First-principles data

| formula | case | functional | remark | log10 of the rate constant of the reaction from the adsorbed state in s⁻¹ (250 °C) |
|---|---|---|---|---|
| amorphous HfO2 with 6.7 OH per nm² | reaction tBuCOOH → O2CtBu* + H* (by O-H scission; tBuCOOH = pivalic acid), 1.19 nm² cell, gas at 10 Pa | transition-state theory on HSE06-D3(BJ)//r2SCAN+rVV10 | r2SCAN+rVV10 missed its lab check on sticking probabilities; a lower path may exist; an unconfirmed saddle; one patch of a glass that a learned potential made; other bonds change too; with estimated vibrations | 11.3 |
| amorphous Al$_2$O$_3$ surface with an OH density of 7.2 nm⁻² | reaction O-[C3H9Si]* + HfCl4 → O-HfCl3* + [C3H9Si]Cl at a full inhibitor layer of (dimethylamino)trimethylsilane (bound by SiMe3(NMe2) + H* → SiC3H9* + C2H7N; 2.7 per nm²), less one molecule per cell,, 1.11 nm² cell, gas at 10 Pa | transition-state theory on HSE06-D3(BJ)//r2SCAN+rVV10 | not checked against measurements; one patch of a glass that a learned potential made; the slab has a lower form; with estimated vibrations | -5.2 |
| amorphous Si3N4 with 4.3 NH2 and 4.3 NH per nm² | reaction Ru(chd)(CO)3 → Ru(chd)(CO)2* + CO (Ru(chd)(CO)3 = tricarbonyl(1,3-cyclohexadiene)ruthenium) at a full inhibitor layer of acetylacetone (enol) (bound by Hacac + NH2* → C5H7O2* + NH3; 3.4 per nm²), 1.16 nm² cell, gas at 10 Pa | transition-state theory on HSE06-D3(BJ)//r2SCAN+rVV10 | not checked against measurements; from a constrained structure, not a true saddle; its edge-sharing tetrahedra may be unusually reactive; one patch of a glass that a learned potential made; the slab has a lower form; with estimated vibrations | -41.4 |
| amorphous SiO$_2$ surface with an OH density of 4.1 nm⁻² | reaction [C2H3O2]* + Mo(NtBu)2(NMe2)2 → NMe2* + [C2H3O2]Mo(NtBu)2(NMe2) (Mo(NtBu)2(NMe2)2 = bis(tert-butylimido)bis(dimethylamido)molybdenum) at a full inhibitor layer of acetic acid (bound by AcOH + OH* → C2H3O2* + H2O; 3.4 per nm²), 1.45 nm² cell, gas at 10 Pa | transition-state theory on rev-vdW-DF2//r2SCAN+rVV10 | not checked against measurements; from a constrained structure, not a true saddle; one patch of a glass that a learned potential made; the slab has a lower form; with estimated vibrations | -1.4 |
| Si0.5Ge0.5(100)-(2×1), with one Cl on each dimer atom | reaction Ge2H6 → GeH2(GeH3)* + H*, 1.22 nm² cell, gas at 10 Pa | transition-state theory on optB88-vdW//r2SCAN+rVV10 | r2SCAN+rVV10 missed its lab check on sticking probabilities; a lower, reacted state exists; one random arrangement of the alloy; with estimated vibrations | -2.8 |
| bare copper(111) | reaction Ru(EtCp)2 → Ru(EtCp)* + EtCp* (Ru(EtCp)2 = bis(ethylcyclopentadienyl)ruthenium) at a full inhibitor layer of butanethiol (bound by BuSH → C4H9S* + ½ H2; 6.1 per nm²), 1.48 nm² cell, gas at 10 Pa | transition-state theory on rev-vdW-DF2//r2SCAN+rVV10 | not checked against measurements; a surface atom is drawn up, over an unknown barrier; from a constrained structure, not a true saddle; its electronic state is in doubt; with estimated vibrations | -29.1 |
| bare molybdenum(110) | reaction [C5H14NSi]* + SiH2(NEt2)2 → NEt2* + [C5H14NSi]SiH2(NEt2)* (SiH2(NEt2)2 = bis(diethylamino)silane) at a full inhibitor layer of (dimethylamino)trimethylsilane (bound by SiMe3(NMe2) → SiC5H14N* + ½ H2; 2.0 per nm²), 1.54 nm² cell, gas at 10 Pa | transition-state theory on optB88-vdW//r2SCAN+rVV10 | not checked against measurements; from a constrained structure, not a true saddle; with estimated vibrations | -21.4 |
| amorphous TiO$_2$ surface with an OH density of 4.1 nm⁻² | reaction O-H* + Hf(NMe2)4 → O-Hf(NMe2)3* + HNMe2 (Hf(NMe2)4 = tetrakis(dimethylamido)hafnium) at a full inhibitor layer of ethanol (bound by EtOH + OH* → C2H5O* + H2O; 4.1 per nm²), less one molecule per cell,, 1.46 nm² cell, gas at 10 Pa | transition-state theory on rev-vdW-DF2//r2SCAN+rVV10 | not checked against measurements; one patch of a glass that a learned potential made; with estimated vibrations | 1.0 |
| bare Ru(0001) | reaction Ru(dmbd)(CO)3 → Ru(dmbd)(CO)2* + CO* (Ru(dmbd)(CO)3 = tricarbonyl(2,3-dimethylbutadiene)ruthenium) at a full inhibitor layer of (dimethylamino)trimethylsilane (bound by SiMe3(NMe2) → SiC5H14N* + ½ H2; 1.9 per nm²), 1.57 nm² cell, gas at 10 Pa | transition-state theory on optB88-vdW//r2SCAN+rVV10 | not checked against measurements; from a constrained structure, not a true saddle; the inhibitors move aside, over an unknown barrier; the rate leaves out the wait in a deeper state, so may be far too fast; the top may be a constrained point on the way into the layer; with estimated vibrations | 1.3 |
| bare tungsten(110) | reaction Hf(OtBu)4 → Hf(OtBu)3* + OtBu* (Hf(OtBu)4 = tetrakis(tert-butoxo)hafnium) at a full inhibitor layer of ethanol (bound by EtOH → C2H5O* + ½ H2; 6.7 per nm²), less one molecule per cell,, 1.48 nm² cell, gas at 10 Pa | transition-state theory on optB88-vdW//r2SCAN+rVV10 | not checked against measurements; a higher saddle may lie on the way; an inhibitor lifts off the surface, over an unknown barrier; from a constrained structure, not a true saddle; includes a rearrangement of the surface; the inhibitors move aside, over an unknown barrier; the reference layer relaxed to a lower form; with estimated vibrations | -8.6 |
| Cu native-oxide surrogate, Cu$_2$O(100) with 5.6 bridging OH per square nanometer | reaction O-H* + MoOF4 → O-MoF4(OH)*, 1.43 nm² cell, gas at 10 Pa | transition-state theory on rev-vdW-DF2//r2SCAN+rVV10 | this method missed its lab check on sticking probabilities; an electron probably moves on adsorption; with estimated vibrations | 2.3 |
| bare TiN(100) | reaction SiMe3(NEt2) → SiMe3* + NEt2* (SiMe3(NEt2) = (diethylamino)trimethylsilane), 1.16 nm² cell, gas at 10 Pa | transition-state theory on optB88-vdW//r2SCAN+rVV10 | r2SCAN+rVV10 missed its lab check on sticking probabilities; with estimated vibrations | -1.4 |